DFT results

CdTeO4 (space group No. 31) / MACE-MPA-0 (machine-learned potential) / lowest ω_opt(Γ) (< 0 if imaginary): 21.90 1/cm
Nb4Pd3 (space group No. 191) / GGA-PBEsol / lowest ω_opt(Γ) (< 0 if imaginary): 90.83 1/cm
CoNi2Ga (space group No. 123) / MACE-MPA-0 (machine-learned potential) / lowest ω_opt(Γ) (< 0 if imaginary): 147.7 1/cm
Co3Pt2Al3 (space group No. 166) / MACE-MPA-0 (machine-learned potential) / lowest ω_opt(Γ) (< 0 if imaginary): 50.00 1/cm
BaNiSi (space group No. 198) / PET-OMat-S (machine-learned potential) / lowest ω_opt(Γ) (< 0 if imaginary): 62.24 1/cm
CaTeSe2 (space group P4mm) / PET-OMat-S (machine-learned potential) / lowest ω_opt(Γ) (< 0 if imaginary): 13.59 1/cm
Re4Fe7RhSi4 (space group No. 215) / r²SCAN / lowest ω_opt(Γ) (< 0 if imaginary): 53.93 1/cm
CaSrP2Te3Se3 (space group No. 1) / PET-MAD-S 1.6+D3(BJ) (machine-learned potential) / lowest ω_opt(Γ) (< 0 if imaginary): 41.16 1/cm
Al2Mo5 (space group No. 12) / GGA-PBEsol / lowest ω_opt(Γ) (< 0 if imaginary): 123.8 1/cm
Sc4Ta2O11 (space group P-1) / SevenNet-l3i5 (machine-learned potential) / lowest ω_opt(Γ) (< 0 if imaginary): 70.31 1/cm
LaH2I (space group No. 166) / vdW-DF2 / lowest ω_opt(Γ) (< 0 if imaginary): 29.08 1/cm
Ir3GaGe2 (space group P6/mmm) / GGA-PBEsol / lowest ω_opt(Γ) (< 0 if imaginary): -129.6 1/cm
Ta5WSi8 (space group No. 38) / PET-OMAD-S (machine-learned potential) / lowest ω_opt(Γ) (< 0 if imaginary): 95.51 1/cm
Ba3CaSn2O8 (space group No. 164) / MACE-MPA-0 (machine-learned potential) / lowest ω_opt(Γ) (< 0 if imaginary): -110.2 1/cm
Pt3Co3Ni4 (space group No. 156) / EAM (force field) / lowest ω_opt(Γ) (< 0 if imaginary): 29.40 1/cm
Ba2TlPCl2 (space group P-6m2), -2.25% uniaxial strain along [1-100] / rev-vdW-DF2 / lowest ω_opt(Γ) (< 0 if imaginary): 24.30 1/cm
K2Al2S3Te (space group C2) / GGA-PBEsol / lowest ω_opt(Γ) (< 0 if imaginary): 47.98 1/cm / direction-averaged optical dielectric constant: 4.457 / static refractive index n(0) averaged over directions: 2.111
WMoS3Se, ultrathin sheet, uniaxial ΔL/L0 = -2% along the in-plane direction orthogonal to a shortest lattice vector / Stillinger-Weber (force field) / lowest ω_opt(Γ) (< 0 if imaginary): 131.4 1/cm
Sc3Zn2Si4 (space group No. 12) / SevenNet-l3i5 (machine-learned potential) / lowest ω_opt(Γ) (< 0 if imaginary): 68.30 1/cm
Co3Pt2PdNi2 (space group No. 47) / SevenNet-0 (machine-learned potential) / lowest ω_opt(Γ) (< 0 if imaginary): 78.43 1/cm
Rb2NaP (space group No. 194) / SevenNet-0 (machine-learned potential) / lowest ω_opt(Γ) (< 0 if imaginary): 46.59 1/cm
Ga2Al2P3Sb (space group Cm) / GFN1-xTB (tight binding) / lowest ω_opt(Γ) (< 0 if imaginary): 40.05 1/cm
LiF2H (space group No. 166) / GGA-PBEsol / lowest ω_opt(Γ) (< 0 if imaginary): 158.9 1/cm / direction-averaged optical dielectric constant: 1.941 / static refractive index n(0) averaged over directions: 1.393 / birefringence (ne − no): 0.099; vs measured: refractive index 1.408 (at 589 nm, greatest principal value)
hcp Ni (space group P63/mmc) / GGA-PBEsol / lowest ω_opt(Γ) (< 0 if imaginary): 142.2 1/cm